Computed values

compound & case & method & remark & result \\
\hline
amorphous SiO2 with 4.1 OH per nm² & reaction O-[C5H13O2Si]* + Hf(MeCp)2Me(OMe) → O-Hf(MeCp)2(OMe)* + [C5H13O2Si]Me (Hf(MeCp)2Me(OMe) = methoxo(methyl)bis(methylcyclopentadienyl)hafnium) at a full inhibitor layer of trimethoxy(propyl)silane (bound by Si(nPr)(OMe)3 + H* → SiC5H13O2* + CH4O; 2.8 per nm²), less one molecule per cell,, 1.45 nm² cell, gas at 10 Pa & transition-state theory on optB88-vdW//r2SCAN+rVV10 & not checked against measurements; a spectator ligand has slipped on or left its metal; an unconfirmed saddle; one patch of a glass that a learned potential made; the separated products may be too high; the slab has a lower form; with estimated vibrations & lg(r$_{net}$ / s⁻¹) per site, competing pathways excluded, T = 150 °C -18.1; lg(r$_{net}$ / s⁻¹) per site, competing pathways excluded, T = 250 °C -15.2; lg(r$_{net}$ / s⁻¹) per site, competing pathways excluded, T = 350 °C -13.2 \\
clean (110) surface of tungsten & reaction [C5H7N2]* + Mo(CO)6 → [C5H7N2]Mo(CO)5* + CO at a full inhibitor layer of 1,3-dimethylimidazol-2-ylidene (bound by IMe → C5H7N2* + ½ H2; 3.4 per nm²), 1.48 nm² cell, gas at 10 Pa & transition-state theory on rev-vdW-DF2//r2SCAN+rVV10 & not checked against measurements; from a constrained structure, not a true saddle; the final products' energy is unknown; with estimated vibrations & lg(r$_{net}$ / s⁻¹) per site, competing pathways excluded, T = 150 °C -40.2; lg(r$_{net}$ / s⁻¹) per site, competing pathways excluded, T = 250 °C -33.0; lg(r$_{net}$ / s⁻¹) per site, competing pathways excluded, T = 350 °C -28.1 \\
clean (0001) surface of ruthenium & reaction Hf(NMe2)4 → C8H23HfN4* + H* (by C-H scission; Hf(NMe2)4 = tetrakis(dimethylamido)hafnium) at a full inhibitor layer of methanesulfonic acid (bound by MeSO3H → CH3SO3* + ½ H2; 5.7 per nm²), 1.57 nm² cell, gas at 10 Pa & transition-state theory on rev-vdW-DF2//r2SCAN+rVV10 & not checked against measurements; a product has no bond to the surface, and might desorb; an inhibitor lifts off the surface, over an unknown barrier; assumes that the H is carried off; includes a rearrangement of the surface; the inhibitors move aside, over an unknown barrier; with estimated vibrations & lg(r$_{net}$ / s⁻¹) per site, competing pathways excluded, T = 150 °C -8.0; lg(r$_{net}$ / s⁻¹) per site, competing pathways excluded, T = 250 °C -7.8; lg(r$_{net}$ / s⁻¹) per site, competing pathways excluded, T = 350 °C -7.6 \\
OH-terminated amorphous Al$_{2}$O$_{3}$ (7.2 OH nm⁻²) & reaction MoCl5 → MoCl4* + Cl* at a full inhibitor layer of methanethiol (bound by MeSH + OH* → CH3S* + H2O; 4.5 per nm²), 1.11 nm² cell, gas at 10 Pa & transition-state theory on HSE06-D3(BJ)//r2SCAN+rVV10 & not checked against measurements; from a constrained structure, not a true saddle; in the adsorbed product the ligand only bridges to the surface; one patch of a glass that a learned potential made; the product can fall back, so it assumes a further step that takes 1 s; the slab has a lower form; with estimated vibrations & lg(r$_{net}$ / s⁻¹) per site, competing pathways excluded, T = 250 °C -14.3; lg(r$_{net}$ / s⁻¹) per site, competing pathways excluded, T = 400 °C -14.0; lg(r$_{net}$ / s⁻¹) per site, competing pathways excluded, T = 550 °C -13.9 \\